Benchmark for Y3Sc2Ga3O12 (Ia-3d)

Lattice thermal conductivity at 300 K. Calculations give 6.7 W/(m K) with Boltzmann equation in PET-MAD, on a structure that the potential relaxed and DFT didn't, by the Boltzmann equation in a learned potential. Measurements give 8.3 W/(m K) (thermal conductivity, garnet, single crystal, 300 K, undoped) and 6 W/(m K) (thermal conductivity, garnet).